With r²SCAN, we obtain for anatase TiO2:Sb (I41/amd) with Sb_Ti on 1.56% of Ti sites, 4.6×10²⁰ cm⁻³ (periodic dopant array, charge state q = 0, cell fixed to the undoped r2SCAN lattice, local symmetry -42m) (remark: not checked against measurements) an average Sb nearest-neighbor distance of 1.965 Å, a shortest distance from Sb to an atom in its first coordination shell of 1.958 Å, a maximum nearest-neighbor (NN) distance d_max of Sb of 1.980 Å, an off-site displacement of the antimony atom of 0.00 Å and a mean radius R_1 of the replaced atom's first coordination shell in the dopant-free host of 1.951 Å.